Computed values

ZnSnSbBi, (11-20) slab, around 9 Å in thickness, indices relative to the ordered structure's axes, outermost Bi exchanged for P by PBEsol => computed energy band gap 0.2 eV
HfSn3S7Se (#160), neutral tin self-interstitial, 24-atom supercell, referenced to the pure elements by mBEEF (remark: doubtful: it includes the strain energy of another functional's geometry) => defect formation enthalpy ΔHf 0.4 eV
Ta2Fe6B (#225) by PBEsol => cell length a 7.352 Å
Ba2SrMg (P4mm), (110) surface, 15.0 Å film by r2SCAN => computed energy band gap 0.0 eV